First-principles data

compound & case & theory & remark & result \\
\hline
free-standing Hf$_{0.5}$Zr$_{0.5}$O$_2$ slab (parent phase: polar orthorhombic Pca21, orientation: (001), cation layers: 6) & polar axis c, Hf and Zr in alternate planes, with 4 H2O taken up on each face and 1 × (H⁺ taken off on the positive face and H⁺ added on the negative face) per 26 Å² cell & PBEsol on r2SCAN+rVV10 geometries & not checked against measurements; some molecules are loosely bound and turn easily; sensitive to the arrangement of H & E$_{vac}$ at the face with positive polarisation charge referenced to E$_{vac}$ at the face with negative polarisation charge -0.17 eV \\
(111) slab in vacuum with 5 cation layers cleaved from bulk cubic ZrO$_2$ (space group P-43m) & at -6% biaxial strain, bare, held to its symmetry & LDA on r2SCAN+rVV10 geometries & not checked against measurements; keeps its phase only while its symmetry is held & E$_{vac}$ at the face with positive polarisation charge referenced to E$_{vac}$ at the face with negative polarisation charge -0.16 eV \\
free-standing HfO$_2$ slab (parent phase: polar orthorhombic Pca21, orientation: (101), cation layers: 8) & polar axis c, with 1 × (Cl⁻ added on the positive face and H⁺ added on the negative face) per 36 Å² cell & HSE06 on r2SCAN+rVV10 geometries & not checked against measurements; sensitive to the arrangement of H & E$_{vac}$ at the face with positive polarisation charge referenced to E$_{vac}$ at the face with negative polarisation charge 1.49 eV; ionization energy shift with respect to the bare film (referenced to the bulk band edge, average of both faces) 0.01 eV \\
substrate-free film of 10 cation layers cut parallel to (0001) from a wurtzite-type AlN crystal (P63mc) & bare & LDA on r2SCAN+rVV10 geometries & not checked against measurements; unsure, as the film's gap is nearly or fully closed in r2SCAN+rVV10 & E$_{vac}$ at the face with positive polarisation charge referenced to E$_{vac}$ at the face with negative polarisation charge -2.38 eV \\